SbSe8V4 in F-43m, no. 216 by HSE06 -> density of states within about 0.4 eV of the Fermi level 0.138 states/eV per atom, spin polarisation near the Fermi level 39.20 %, largest spin moment on one atom 2.001 μB
HfN6Ta5 in P-3m1, no. 164, B(N) (site 3 of 3), 1-in-24 replacement by r2SCAN -> substitution energy 2.11 eV
Co5FeTi7 in Cm, no. 8 by EAM (force field) (remark: doubtful: it relaxed to a cell whose proportions differ from the given one's by over 8%) -> volume 14.4 Å³/atom
Ga3InN8Sc4 in P3m1, no. 156, Va(N) (q = 0) (site 7 of 8), 48-atom host supercell, chemical potentials taken from the elemental phases by r2SCAN -> defect formation energy 3.40 eV
BaCdCs2S4Zn in Cm, no. 8 by MS-B86bl -> mean electron mass 0.35 m_e
Zr2TiIr2In3 in Amm2 by r2SCAN -> lattice constant a 3.204 Å, lattice constant b 12.97 Å, lattice constant c 7.452 Å, density 10.29 g/cm³, mean distance to the nearest neighbour 2.783 Å, shortest distance between two atoms 2.686 Å
HfInNb in I4mm, no. 107, (110) face, 12.5 Å thick film by HSE06 -> work function 4.54 eV
IrBiSb in P21/c by PET-OMat-S (machine-learned potential) -> energy of formation -0.19 eV/atom
B2 CoGa in Pm-3m, no. 221, Ge(Co), 1-in-16 replacement by PET-OMat-S (machine-learned potential) -> substitution energy 2.58 eV
MgRh5Zn4 in P4/mmm, no. 123 by HSE06 (remark: doubtful: it includes the strain energy of another functional's geometry) -> energy of formation -0.55 eV/atom
HgO3Zn2 in Fdd2, no. 43, Cd(Zn) (site 1 of 3), 1-in-8 replacement by HSE06 (remark: doubtful) -> computed widest gap near the Fermi level 0.834 eV
InNb3Ru4 in R-3m, no. 166, Zr(Nb) (8-fold site), 1-in-12 replacement by PBEsol -> density of states within about 0.4 eV of the Fermi level 0.946 states/eV per atom
RuTa8 in I4/mmm, no. 139, (110) face, 13.8 Å thick film by HISS -> density of states within about 0.2 eV of the Fermi level 0.651 states/eV per atom
Al4N3P in P3m1, no. 156, (11-20) face, 8.2 Å thick film by r2SCAN -> computed band gap 1.42 eV
GeK2MgS4 in I-42m, no. 121, (100) face, 7.6 Å thick film by r2SCAN -> surface energy 0.28 J/m2
STe3Zn4 in P3m1, no. 156, Bi(Te) (site 2 of 3), 1-in-12 replacement by r2SCAN -> lattice constant a 4.188 Å, lattice constant c 13.88 Å, mean distance from the doped site to its 4 nearest neighbours 2.653 Å, change in volume per atom 0.333 %
ClSbTe in P3m1, no. 156 by rVV10 -> mean electron mass 0.15 m_e
MoS2Se2W in Pmc21, no. 26, sheet, thickness of 2 layers by HSE12 -> electron affinity 3.80 eV
MoSeTe3V in C2/m, no. 12 by rev-vdW-DF2 -> density of states within about 0.4 eV of the Fermi level 0.645 states/eV per atom
Na2PtTe2 in Cmc21, no. 36, (010) face, 11.4 Å thick film by BEEF-vdW (remark: doubtful: it includes the strain energy of another functional's geometry) -> surface energy 0.43 J/m2
AsSTh in P4/nmm, no. 129, (100) face, 6.0 Å thick film by TM -> density of states within about 0.2 eV of the Fermi level 0.394 states/eV per atom
InNi3RuSi7 in Cmc21, no. 36, dopants on mutually distant sites by optPBE-vdW -> density of states within about 0.4 eV of the Fermi level 0.292 states/eV per atom
AtK2LaO6 in Fm-3m, no. 225, I(At), 1-in-4 replacement by TASK -> computed widest gap near the Fermi level 1.492 eV, computed gap between filled and empty levels 1.294 eV
ClGdO3Se in Pnma, no. 62, (010) face, 3.5 Å thick film by HISS -> largest spin moment on one atom 6.907 μB